compound, space group, case, method, result
ZrTi2CN2, P3m1, -, GGA-PBEsol, volume 10.4 Å³ per atom
Ni2Au2In3Sn3, P3m1, "+1.6% biaxial strain in the (10-10) plane, other dimensions held", rSCAN, density of states within about 0.2 eV of the Fermi level 0.324 states/eV per atom
CsYCr2O6, P4/mmm, -, GGA-PBE, volume 11.7 Å³ per atom
Rh2CaP2, I4/mmm, -, GGA-PBE, volume 15.9 Å³ per atom